Al$_{7}$As$_{2}$N$_{2}$P$_{3}$ [Cm] | PBEsol0 | calculated bandgap energy 2.24 eV
zinc silicon nitride [P3m1] | PBE+D3 (remark: doubtful: it includes the strain energy of another functional's geometry) | E$_{f}$ -0.66 eV/atom